According to r²SCAN, Zr3Nb2N5 (C2/m, #12) has a shortest distance between two atoms of 2.203 Å.
At the r²SCAN level, NiCu5 (C2/m, #12) shows a shortest distance between two atoms of 2.494 Å.
According to r²SCAN, ordered NiGe0.5Si0.5 (P21/m, #11) has a shortest distance between two atoms of 2.263 Å.
According to r²SCAN, Mn2VS4 (C2/m, #12) has a shortest distance between two atoms of 2.399 Å.